Simulation summary

formula & space group & method & result \\
\hline
Ba3Al2(HPO3)6 & R-3 & r²SCAN & average Bader volume per Ba atom 23.8 Å³; average Bader volume per Al atom 3.2 Å³; average Bader volume per H atom 10.0 Å³; average Bader volume per P atom 3.5 Å³; average Bader volume per O atom 15.2 Å³ \\
MnCu12Ga3 & P4/mmm & r²SCAN & average Bader volume per Mn atom 11.2 Å³; average Bader volume per Cu atom 12.1 Å³; average Bader volume per Ga atom 12.8 Å³ \\
Li2 Mo1 O6 Pa1 & #2 & r²SCAN & average Bader volume per Li atom 3.0 Å³; average Bader volume per Pa atom 16.0 Å³; average Bader volume per Mo atom 9.3 Å³; average Bader volume per O atom 14.2 Å³ \\
MnPd5Sn3 & P63/mcm & r²SCAN & average Bader volume per Mn atom 12.2 Å³; average Bader volume per Pd atom 17.8 Å³; average Bader volume per Sn atom 17.1 Å³ \\
Ag1 P2 & #12 & r²SCAN & average Bader volume per Ag atom 19.1 Å³; average Bader volume per P atom 17.8 Å³ \\
LuCo2CmO6 & #26 & r2SCAN+U & average Bader volume per Lu atom 11.2 Å³; average Bader volume per Co atom 7.2 Å³; ⟨V_Bader⟩(Cm) 15.5 Å³; average Bader volume per O atom 10.6 Å³ \\
Mn2 Ni3 Pt3 & #47 & r²SCAN & average Bader volume per Mn atom 9.8 Å³; average Bader volume per Ni atom 11.1 Å³; average Bader volume per Pt atom 17.6 Å³ \\
Y2Pd4InAl & P-3m1 & r²SCAN & average Bader volume per Y atom 15.2 Å³; average Bader volume per Pd atom 23.5 Å³; average Bader volume per In atom 19.7 Å³; average Bader volume per Al atom 11.9 Å³ \\
Bi1 Br6 Cd1 Tl1 & #163 & r2SCAN+rVV10 & average Bader volume per Tl atom 32.8 Å³; average Bader volume per Bi atom 22.1 Å³; average Bader volume per Cd atom 17.1 Å³; average Bader volume per Br atom 39.7 Å³ \\
B10 Ru1 Y2 & #55 & r²SCAN & average Bader volume per Y atom 14.2 Å³; average Bader volume per Ru atom 16.1 Å³; average Bader volume per B atom 9.0 Å³ \\
La1 Ni2 Sc1 & #38 & r²SCAN & average Bader volume per La atom 22.4 Å³; average Bader volume per Sc atom 12.8 Å³; average Bader volume per Ni atom 21.1 Å³ \\
F6 H8 N2 Ti1 & #164 & r2SCAN+rVV10 & average Bader volume per N atom 13.8 Å³; average Bader volume per H atom 2.3 Å³; average Bader volume per Ti atom 6.4 Å³; average Bader volume per F atom 14.2 Å³ \\